At the RPBE ΔSCF on r2SCAN+rVV10 geometries level, a surface Ir atom (bonded to 9 Ir, and to Cl and Si of the adsorbate; 0.1 Å above the adsorbate-free surface's top heavy atom) beside reacted SiHCl3 (split into Cl2Si (on Ir), H (on Ir) and Cl (on Ir)) on clean Ir(111) (adsorption density 0.98 nm⁻²) (remark: its lab check passed, but had no case like this; other products may be lower) shows an Ir 4f7/2 BE (vs. E_F, one-point calibration to experiment) of 60.46 eV and an Ir 4f7/2 core-level shift with respect to the substrate line of -0.35 eV.